Simulation summary

- (110)-oriented Ir2FeTi3 surface (space group P4/mmm), 10.3 Å slab: r2SCAN+rVV10 work function φ 4.57 eV